DFT results

With PBEsol, we obtain for NbNi5 (F-43m) (at 2 GPa) a volume of 11.4 Å3/atom.
Calculations on trigonal lithium aluminum ditelluride (P3m1, trigonal) with LC-ωPBE yield a calculated Eg of 5.71 eV.
With rMS-RPBEl, we obtain for ErAuCu4 (F-43m) (-1.2% biaxial strain in the (001) plane) (remark: doubtful: the run may have ended in a false, metastable or unconverged electronic or spin state) a magnetic moment per atom of 0.45 Bohr magnetons per atom.
With r2SCAN+rVV10, we obtain for NbNiCuAl (P63mc) a calculated Eg of 0.00 eV.
With PBEsol, we obtain for trigonal Cd2ZnSeTe2 (P3m1, trigonal) a bulk modulus of 45 GPa.
With HSE06, we obtain for rhombohedral strontium zincate (R-3m, rhombohedral) (-1.2% biaxial strain in the (0001) plane) a relative change in the (0001) interplanar spacing of 0.578 %.
With r²SCAN, we obtain for Sr6As3I2Cl (C2/m) a relative permittivity εr (electronic contribution, averaged over directions) of 5.163 and a static refractive index n(0) averaged over directions of 2.272.
Calculations on tetragonal Rh2MgSrN2 (P4/mmm, tetragonal) with PET-OMAD-S (machine-learned potential) yield a formation enthalpy of -0.30 eV/atom.
Calculations on tetragonal Al2CuTa (P4/mmm, tetragonal) with PBEsol yield a formation enthalpy of -0.25 eV/atom.
With AM05, we obtain for tetragonal NbTl2CsTe4 (I-42m, tetragonal) a volume of 39.9 Å3/atom.
Calculations on Sr2AgCuO4 (C2/m) with MACE-MPA-0 (machine-learned potential) (remark: doubtful: the cell is unstable against strain in DFT) yield a bulk modulus of 82 GPa.
With HSE06, we obtain for TiIr7 (Fm-3m) (+2% biaxial strain in the (001) plane) a mean density of states in a window of roughly ±0.2 eV centred on EF of 0.702 states/eV per atom, a strain-induced change in total energy of 22.06 meV atom⁻¹ and a ⟨σ∥⟩ (tension positive) of 12.19 GPa.
Calculations on tetragonal AlTlS2 (I-4m2, tetragonal) with PBEsol yield a minimum optical phonon frequency ω_min at the Γ point (imaginary modes negative) of 48.31 1/cm, a direction-averaged lattice contribution to the thermal conductivity at room temperature of 2.193 W m-1 K-1, a 300 K lattice thermal conductivity (LTC) transverse to the c axis of 2.942 W m-1 K-1, a c-axis phonon thermal conductivity κph at room temperature of 0.694 W m-1 K-1 and an isotropic average of the lattice thermal conductivity tensor at room temperature in the absence of isotopic disorder of 2.204 W m-1 K-1.
Calculations on tetragonal Al3Ir2Rh (P4/mmm, tetragonal) with r2SCAN-L yield a calculated Eg of 0.00 eV.
With LDA, we obtain for tetragonal BiIr2Hf2Sb (P-4m2, tetragonal) a bulk modulus of 170 GPa.
Calculations on trigonal Sn2ZrS3Se3 (P3m1, trigonal) with LDA yield a calculated lowest direct band-gap energy E_dir of 0.728 eV.
With B3LYP, we obtain for rhombohedral CdCa2SO6 (R-3, rhombohedral) a calculated lowest direct band-gap energy E_dir of 4.337 eV.
Calculations on cubic AlNaRbCsH6 (F-43m, cubic) with HISS yield a calculated Eg of 3.77 eV.
Calculations on tetragonal Be2Li2PSb (P4mm, tetragonal) with PBEsol yield a volume of 15.1 Å3/atom.
With PET-OMAD-S (machine-learned potential), we obtain for tetragonal Ir3Si (I4/mcm, tetragonal) a second-order elastic constant C44 of 103.0 GPa, a Poisson's ratio from the Hill-averaged bulk and shear moduli of 0.312, a longitudinal sound velocity vl (polycrystalline) of 5.099 km/s, a polycrystalline transverse sound velocity of 2.667 km/s and a Debye temperature derived from elastic moduli of 372.2 K.
Calculations on Ir3Si2Al (P4/mmm) with AM05 (remark: doubtful: it includes the strain energy of another functional's geometry) yield a formation enthalpy of -0.64 eV/atom.
Calculations on monoclinic Sn2Mg2P3As (C2, monoclinic) with HSE06 yield a calculated lowest direct band-gap energy E_dir of 1.885 eV.
Calculations on orthorhombic SnHf2 (Cmmm, orthorhombic) with PBEsol (remark: without LO-TO splitting) yield a highest-frequency Γ mode without LO–TO splitting of 178 1/cm.
With r²SCAN, we obtain for cubic Lu2ZnO4 (Fd-3m, cubic) (remark: without LO-TO splitting) a highest-frequency Γ mode without LO–TO splitting of 589 1/cm.